DFT results

At the DFT (PBEsol) level, CoIrPt$_{4}$Al$_{8}$ (space group C2/m, no. 12) (biaxial ε$_{∥}$ = -0.8%, (010) plane) shows a cell volume per atom of 14.7 Å^3/atom. According to DFT (PBEsol), ScPt$_{6}$Ag (space group P4/mmm, no. 123) (biaxial ε$_{∥}$ = +0.8%, (001) plane) has a cell volume per atom of 15.5 Å^3/atom.